DFT results

substitutional germanium (Ge_In) with additional hydrogen near the a-HfO2/a-In3GaZn2O8 heterointerface, 3.3 Å into the amorphous In3GaZn2O8 from interface 1 by TASK (remark: one site in one model; a metastable level in HSE06; the glass itself may hold the carrier; the same calculation in HSE06 missed its lab check) -> Fermi level above the amorphous In3GaZn2O8 VBM at which charge states +1 and 0 have equal formation energy 0.80 eV
an O vacancy near the interface of amorphous Al2O3 on amorphous In3GaZn2O8, 1.2 Å into the amorphous Al2O3 from interface 1, at a site bonded to 3 Al by HISS (remark: one site in one model; one charge is only metastable; not converged with the cell's size; a lower structure may be missing; the same calculation in HSE06 missed its lab check) -> Fermi level above the amorphous In3GaZn2O8 VBM at which charge states +2 and +1 have equal formation energy 6.22 eV, Fermi level above the amorphous In3GaZn2O8 VBM at which charge states +2 and 0 have equal formation energy 4.86 eV